Computed values

We ran MACE-MPA-0 (machine-learned potential) on the Co-Ag compound Co$_{3}$Ag (Pm$\bar{3}$m) and found that its bulk modulus B is 167 GPa.

When ordered Cd$_{0.25}$Hg$_{0.25}$Zn$_{0.5}$S (Cm) is calculated with Stillinger-Weber (force field), the bulk modulus B is 83 GPa.

We ran PBE on the Ag-Cu-Ni-Sn compound AgCuNiSn (F$\bar{4}$3m) and found that its bulk modulus B is 116 GPa.

We ran MACE-MPA-0 (machine-learned potential) on CoNiGeSi (P2$_{1}$) and found that its bulk modulus B is 184 GPa.

We ran PBE on Nb$_{2}$BP (P6$_{3}$/mmc) and found that its bulk modulus B is 208 GPa.

When ordered Mg$_{0.2}$Zn$_{0.8}$O (R3m) is calculated with MACE-MPA-0+D3(BJ) (machine-learned potential), the bulk modulus B is 136 GPa.

When Ti$_{2}$N$_{2}$O (Cmc2$_{1}$) is calculated with PBEsol, the bulk modulus B is 102 GPa.

When BaSnO$_{2}$ (barium tin oxide) (P2$_{1}$/c) is calculated with SevenNet-l3i5 (machine-learned potential), the bulk modulus B is 43 GPa.

When TlBiSeTe (R3m) is calculated with SevenNet-l3i5 (machine-learned potential), the bulk modulus B is 29 GPa.

When chalcopyrite Ga2PAs (I-42d) is calculated with GFN1-xTB (tight binding), the bulk modulus B is 64 GPa.

When Se (C2) is calculated with r²SCAN+rVV10, the bulk modulus B is 21 GPa. In experiments on Se (hexagonal, P3121), the bulk modulus is 9.1 GPa (298 K).

We ran PET-OMat-S (machine-learned potential) on InAl4P3As2 (R3m) and found that its bulk modulus B is 71 GPa.

We ran PBE on Al4PN3 (P-43m) and found that its bulk modulus B is 143 GPa.

When Al$_{3}$AsSb$_{2}$ (P3m1) is calculated with PBEsol, the bulk modulus B is 58 GPa.

When the Ni-Ga compound Ni$_{3}$Ga$_{4}$ (C2/m) is calculated with SevenNet-0 (machine-learned potential), the bulk modulus B is 99 GPa.

We ran PBEsol on ordered ZnS$_{0.2}$Se$_{0.6}$Te$_{0.2}$ (Imm2) and found that its bulk modulus B is 64 GPa.